{"formula": "Y2Ge", "sg": "R-3m", "xc": "rev-vdW-DF2", "DOS within ~0.2 eV of EF [states/eV per atom]": 1.072, "Fermi velocity averaged over the Fermi surface [10⁵ m/s]": 2.398}